First-principles data

| compound | method | valence band offset (film relative to the substrate) [eV] | conduction band offset (film relative to the substrate) [eV] |
|---|---|---|---|
| F-43m ThNiSn(100) on I-4 BPO4(100) | r2SCAN+rVV10 with HSE06 band edges | 6.58 | -2.83 |